DFT results

compound, case, functional, remark, CBM weight on Ti [%], CBM exchange splitting ΔEex (minority − majority) [eV]
hexagonal GaN (P63mc) with Ti substituting for 6.25% of the Ga atoms (2.7×10²¹ cm⁻³), "periodic neutral doping, host r2SCAN lattice, single mirror plane at the site, without spin-orbit coupling", DFT (r2SCAN), "not checked against measurements; another form is close in energy, and other methods may prefer it; dopant states pin the Fermi level, so the carrier count is an estimate", 0.7, 0.015